Computed values

Crystal, Symmetry, System, Theory, Remark, Result
ordered WS1.5Te0.5, -, "Se(S) center (site 2 of 3) in a sheet, 16.7% Se", HSE06, -, height between the outermost atoms 3.472 Å; mean distance from the doped site to its 3 nearest neighbours 2.518 Å; change in area per atom 1.165 %
ordered InTe0.5Se0.5, -, "Te(Se)^× center in a sheet, 36-atom cell", r2SCAN, -, height between the outermost atoms 5.701 Å; mean outward shift of the defect site's first shell of neighbours 0.053 Å; largest shift of a host atom 0.072 Å
RhPoBr, -, "V(Po)^× center in a sheet, 36-atom cell", HSE06, -, height between the outermost atoms 3.050 Å; mean outward shift of the defect site's first shell of neighbours -0.062 Å; largest shift of a host atom 0.202 Å
PbZnTe2 (lead zinc telluride), -, "V(Te)^× center (next to 3 Pb) in a sheet, 36-atom cell", r2SCAN, -, height between the outermost atoms 5.410 Å; mean outward shift of the defect site's first shell of neighbours -0.259 Å; largest shift of a host atom 0.319 Å
NiSe2 (nickel selenide), -, "Br(Se) center in a sheet, 2.08% Br", PBEsol, "doubtful: the cells may differ in a second way, such as a distortion that only some of them made, so their differences needn't come from the stated change", height between the outermost atoms 3.299 Å; mean distance from the doped site to its 3 nearest neighbours 2.726 Å; change in area per atom -1.129 %
Ca3Mg2Al7, -, "(100) film, about 14 Å thick (on the ordered crystal's own axes), with Sn for the outermost Al", PBEsol, doubtful: a label or description may not fit the structure that was computed, height between the outermost atoms 12.70 Å; distance from a replaced site to the nearest atom of the rest of the film 2.892 Å
NbMo3S8 (niobium molybdenum sulfide), -, "V(Mo)^× center (site 3 of 3) in a sheet, 36-atom cell", r2SCAN, -, height between the outermost atoms 3.167 Å; mean outward shift of the defect site's first shell of neighbours 0.084 Å; largest shift of a host atom 0.132 Å
ZrReS4, -, "neutral Re-on-Zr antisite in a sheet, 36-atom cell", r2SCAN, -, height between the outermost atoms 3.376 Å; mean outward shift of the defect site's first shell of neighbours -0.131 Å; largest shift of a host atom 0.321 Å
SiAs, -, "V(Si)^× center (site 3 of 3) in a sheet, 36-atom cell", r2SCAN, -, height between the outermost atoms 4.753 Å; mean outward shift of the defect site's first shell of neighbours -0.145 Å; largest shift of a host atom 1.177 Å
InSbSe3, -, "Pb(In) center in a sheet, 14.3% Pb", r2SCAN, -, height between the outermost atoms 6.689 Å; mean distance from the doped site to its 6 nearest neighbours 2.975 Å; change in area per atom 1.048 %
TiV2Se6 (titanium vanadium selenide), -, "Vac(Se)^× center (next to 2 Ti and 1 V) in a sheet, 27-atom cell", r2SCAN, -, height between the outermost atoms 3.272 Å; mean outward shift of the defect site's first shell of neighbours 0.297 Å; largest shift of a host atom 0.337 Å
OsO2Cl2, -, "Cl(Os)^× center in a sheet, 20-atom cell", r2SCAN, -, height between the outermost atoms 4.649 Å; mean outward shift of the defect site's first shell of neighbours 0.068 Å; largest shift of a host atom 0.086 Å
ordered Hf0.6Zr0.4Se2, -, "Hf(Zr)^× center in a sheet, 30-atom cell", PBEsol, -, height between the outermost atoms 3.158 Å; mean outward shift of the defect site's first shell of neighbours -0.017 Å; largest shift of a host atom 0.019 Å
SnPt3S2Se6, -, "V(Se)^× center (site 2 of 6) in a sheet, 36-atom cell", HSE06, -, height between the outermost atoms 3.109 Å; mean outward shift of the defect site's first shell of neighbours -0.015 Å; largest shift of a host atom 0.119 Å
ZrTiI4, -, "neutral I vacancy (site 2 of 4) in a sheet, 36-atom cell", r2SCAN, -, height between the outermost atoms 4.370 Å; mean outward shift of the defect site's first shell of neighbours -0.054 Å; largest shift of a host atom 0.169 Å
CaHI, P4/nmm, "nanosheet, 3 layers", HSE06+D3, doubtful: the cell may not be fully relaxed, height between the outermost atoms 23.35 Å; mean spacing of the layers 8.872 Å
CuC4N2H4Cl2, C2/m, "nanosheet, 3 layers", HSE06+D3, -, height between the outermost atoms 15.79 Å; mean spacing of the layers 5.932 Å
CaMgF4, -, "(001) film, about 8 Å thick (on the ordered crystal's own axes), with H for the outermost F", PBEsol, -, height between the outermost atoms 7.034 Å; distance from a replaced site to the nearest atom of the rest of the film 1.863 Å
ZrCl (zirconium chloride), -, "V(Zr)^× center in a sheet, 36-atom cell", r2SCAN, -, height between the outermost atoms 6.205 Å; mean outward shift of the defect site's first shell of neighbours -0.056 Å; largest shift of a host atom 0.137 Å
PtSe2 (platinum selenide), -, "Cl(Se) center in a sheet, 12.5% Cl", r2SCAN, -, height between the outermost atoms 2.666 Å; mean distance from the doped site to its 3 nearest neighbours 2.580 Å; change in area per atom -0.560 %
NbMo3S4Se4, -, "Fe(Mo) center (next to 2 S and 4 Se) in a sheet, 16.7% Fe", r2SCAN, -, height between the outermost atoms 3.388 Å; mean distance from the doped site to its 6 nearest neighbours 2.373 Å; change in area per atom -2.155 %
CoC4N2H4Cl2, -, "V(C)^× center in a sheet, 26-atom cell", r2SCAN, -, height between the outermost atoms 4.386 Å; largest shift of a host atom 1.062 Å
LaH2I, R-3m, "nanosheet, 2 layers", HSE06+D3, -, height between the outermost atoms 19.32 Å; mean spacing of the layers 11.45 Å
ordered PtS0.5Te1.5, -, "V(S)^× center in a sheet, 36-atom cell", HSE06, -, height between the outermost atoms 3.488 Å; mean outward shift of the defect site's first shell of neighbours 0.031 Å; largest shift of a host atom 0.123 Å